Calculated properties

MACE-MPA-0 (machine-learned potential) gives ZrSe2 (space group I41/amd) an energy relative to the P21/c structure of 25.57 meV/atom.
rSCAN predicts that alpha-tungstic oxide (space group No. 130) (remark: doubtful: it includes the strain energy of another functional's geometry) has an energy relative to the P21/c structure of 5.45 meV/atom.
PET-OMat-S (machine-learned potential) predicts that cobalt diarsenide (CoAs2) (space group No. 205) has an energy relative to the P21/c structure of 176.8 meV/atom.
PBE+D3(BJ) gives bridgmanite (MgSiO3) (space group Pnma) (remark: doubtful: it includes the strain energy of another functional's geometry) an energy relative to the P21/c structure of 134.7 meV/atom.